DFT results

formula	symmetry	theory	remark	highest zone-center phonon frequency [cm-1]
SrCl2	P-3m1	rev-vdW-DF2	without LO-TO splitting	175
AuPt7	Fm-3m	r2SCAN	without LO-TO splitting	194